Calculations on double perovskite CoO6RuY2 with r2SCAN+U yield a Ru–O nearest-neighbor distance of 1.95 Å, a Co–O nearest-neighbor distance of 2.07 Å and an Y–O nearest-neighbor distance of 2.25 Å.

Calculations on CaMoB4 (P6/mmm) with r²SCAN yield a B–B nearest-neighbor distance of 1.77 Å, a Mo–B nearest-neighbor distance of 2.41 Å and a Ca–B nearest-neighbor distance of 2.71 Å.

With r2SCAN+rVV10, we obtain for C34H22N4O8 (P-1, No. 2) a H–O nearest-neighbor distance of 1.01 Å, a C–H nearest-neighbor distance of 1.08 Å, a H–N nearest-neighbor distance of 1.11 Å, a C–O nearest-neighbor distance of 1.22 Å, a C–N nearest-neighbor distance of 1.32 Å and a C–C nearest-neighbor distance of 1.36 Å.

With r2SCAN+rVV10, we obtain for Cs4Bi2O5 (Cm) a Bi–O nearest-neighbor distance of 2.02 Å and a Cs–O nearest-neighbor distance of 2.90 Å.

Calculations on Rb5YO4 (Pmmn) with r2SCAN+rVV10 yield an Y–O nearest-neighbor distance of 2.16 Å and a Rb–O nearest-neighbor distance of 2.78 Å.

Calculations on Sc7Sb (Fm-3m) with r²SCAN yield a Sc–Sb nearest-neighbor distance of 3.24 Å and a Sc–Sc nearest-neighbor distance of 3.24 Å.

Calculations on Br8Ca3Cu2 (C2/m, No. 12) with r2SCAN+rVV10 yield a Cu–Br nearest-neighbor distance of 2.39 Å and a Ca–Br nearest-neighbor distance of 2.87 Å.

With r²SCAN, we obtain for N6NpTh3 (R-3, No. 148) a Np–N nearest-neighbor distance of 2.18 Å and a Th–N nearest-neighbor distance of 2.40 Å.